sodium silver ruthenium bromide (NaAg2RuBr8) (P2/m, #10) | r²SCAN+rVV10 | ⟨V_Bader⟩(Na) 9.1 Å^3 | ⟨V_Bader⟩(Ag) 18.9 Å^3 | ⟨V_Bader⟩(Ru) 14.1 Å^3 | ⟨V_Bader⟩(Br) 32.5 Å^3
Ca2Ni6SiP (R-3m) | r2SCAN | ħω_p (intraband, unscreened) 3.14 eV | smallest principal Drude plasma energy ħω_p 2.06 eV | ħω of the lowest plasmon 12.49 eV | plasmonic FOM (−Re ε/Im ε) at 633 nm 0.40 | solar energy absorption of an opaque layer 40 % | visible transmittance T_vis at a film thickness of 10 nm 29 %
lithium barium selenide (Li2BaSe2) (I4/mmm, #139) | r2SCAN | electron mass m* in the basal (ab) plane 0.39 mₑ
Nb-V-W compound Nb2V2W3 (C2/m, #12) | r2SCAN | atomic volume 15.7 Å^3/atom
Mg-Ti-Au-In compound MgTiAuIn (P4mm, #99) | r2SCAN | number of 5p electrons per indium atom in filled states 2.7 | occupied In 5p band centre relative to EF -3.09 eV
dysprosium palladium germanide (DyPd2Ge) (Pnma, #62) | r2SCAN | number of 4p electrons per germanium atom in filled states 3.0 | occupied Ge 4p band centre relative to EF -3.56 eV
Co2Al3Si (Fd-3m) | r2SCAN | ε2 at 3 eV excluding the intraband (Drude) term 12 | ε2 at 5 eV excluding the intraband (Drude) term 15
thallium copper rhodium chloride (TlCuRhCl6) (C2, #5) | r²SCAN+rVV10 | electron effective mass in a direction tilted 14 degrees from the perpendicular to the ab plane 2.6 mₑ | effective mass of electrons along the crystallographic b axis 6.7 mₑ | electron effective mass at 14° from the a axis 10 mₑ
La-Y-Cu compound LaY2Cu (P4mm, #99) | r2SCAN | ⟨V_Bader⟩(La) 31.4 Å^3 | ⟨V_Bader⟩(Y) 28.4 Å^3 | ⟨V_Bader⟩(Cu) 27.1 Å^3
Sc-Ti-Pd compound ScTi2Pd9 (P4/mmm, #123) | r2SCAN | ε′(633 nm) 1.2 | imaginary part of the relative permittivity at 633 nm 47
As2BiLa6S3 (C2/m, #12) | r²SCAN+rVV10 | σ_abs/V for a small spherical nanoparticle in water at λ = 400–700 nm 11 μm²/μm³ | σ_abs/V for a small spherical nanoparticle in water at λ = 700–1350 nm 18 μm²/μm³
iridium tin phosphide (IrSnP) (P21/c, #14) | r2SCAN | ε′(633 nm) 3.6 | imaginary part of the relative permittivity at 633 nm 9.1